Simulation summary

Mg3CO (Cmme), at 4 GPa; DFT-LDA; calculated energy gap: 0.00 eV
trigonal WSnC<sub>2</sub> (No. 156); GGA-PBE; density of states N(E) averaged over approximately E<sub>F</sub> ± 0.4 eV: 0.418 states/eV per atom
half-Heusler PtMnSb; GGA-PBEsol; density of states N(E) averaged over approximately E<sub>F</sub> ± 0.2 eV: 0.264 states/eV per atom; average Fermi velocity: 7.773 10⁵ m/s; spin polarization near E<sub>F</sub>: 84.53 %; maximum atom-resolved spin moment: 3.795 Bohr magnetons; direction-averaged ω<sub>p</sub>: 4.777 eV; direction-averaged ρλ: 17.85 10⁻¹⁶ Ω m² [observed: ordered moment = 4.02 μB (half-Heusler, for Mn, spin moment only, XMCD sum rules)]
monoclinic Sn<sub>2</sub>Ge<sub>3</sub>SSe<sub>4</sub> (No. 8), (001) biaxial strain, ε = -1%; r²SCAN (remark: doubtful: the gap is so narrow that the bands may be crossed or inverted); calculated energy gap: 0.10 eV
tetragonal TaO<sub>2</sub>F (No. 131), (001) biaxial strain, ε = -3%; GGA-PBE; lattice strain Δd/d<sub>0</sub> of the (001) planes: 0.351 %
GeSe, ultrathin sheet, ε<sub>biax</sub> = -3% in plane; GGA-PBE; electron affinity: 3.40 eV
LiZnC12 (P6/mmm), -1.6% biaxial strain in the (11-20) plane; r²SCAN; density of states N(E) averaged over approximately E<sub>F</sub> ± 0.4 eV: 0.126 states/eV per atom
chromium vanadium arsenide (CrVAs2) (P-3m1); GGA-PBE; density of states N(E) averaged over approximately E<sub>F</sub> ± 0.2 eV: 0.658 states/eV per atom; average Fermi velocity: 2.603 10⁵ m/s; spin polarization near E<sub>F</sub>: 4.40 %; maximum atom-resolved spin moment: 2.360 Bohr magnetons
tetragonal LiFeP (No. 129), ε_[001] = -1.5%, uniaxial; PET-MAD-S 1.6 (machine-learned potential) (remark: without LO-TO splitting); highest-frequency Γ mode without LO–TO splitting: 416 cm^-1
rhombohedral LaYAl<sub>2</sub>O<sub>6</sub> (No. 155); HSE06@PBE; calculated smallest valence-to-conduction band gap at the same k-point: 6.720 eV
tetragonal ScTiCu<sub>2</sub> (No. 123), (001) biaxial strain, ε = -2.4%; GGA-PBEsol; magnetic moment per atom: 0.13 Bohr magnetons per atom
In8TeSSe6 (Cm), +1.6% biaxial strain in the (100) plane; PET-MAD-S 1.6+D3(BJ) (machine-learned potential); cell volume per atom: 30.2 Å³ per atom